* Fm-3m Al(110)/R3m CsGeI3(11-20) interface: r2SCAN+rVV10 with HSE06 band edges (remark: this method failed a lab check: a barrier's change between two metals on one substrate) φ_Bn -0.0718 eV, φ_Bp 1.14 eV
* Cmcm ZrSi2(001) deposited on Pnnm PtO2(010): r2SCAN+rVV10 minimum atom–atom distance between film and substrate 1.62 Å, potential step due to the interface dipole -2.73 eV
* P6/mmm Li3N(10-10) on I41/a BaMoO4(112): r2SCAN+rVV10 interface separation energy 0.684 J/m2, minimum atom–atom distance between film and substrate 1.93 Å, potential step due to the interface dipole -0.317 eV
* Hf3Sc on amorphous HfO2: r2SCAN (remark: a learned potential made the glass) Φ_m,vac (separated metal slab) 3.27 eV, unrelaxed W_sep 3.74 J/m2
* Cr contact on ZnS(110): r2SCAN interfacial energy γ 1.71 J/m2
* P21/m Nb2Se3(10-1) on R-3m NaErS2(0001): r2SCAN+rVV10 (remark: this method failed a lab check: work of separation) interface separation energy 0.326 J/m2
* Sb2Te3 monolayer/RuO2(110): r2SCAN+rVV10 (remark: the sheet didn't stay whole) unrelaxed work of adhesion 0.586 J/m2, equilibrium interlayer distance d_eq 2.02 Å, WF of the contact 5.49 eV, vacuum-level shift ΔE_vac upon sheet adsorption -0.713 eV
* Pt(111) on SnO2(110) (rutile structure): r2SCAN+rVV10 interlayer distance at the interface 1.82 Å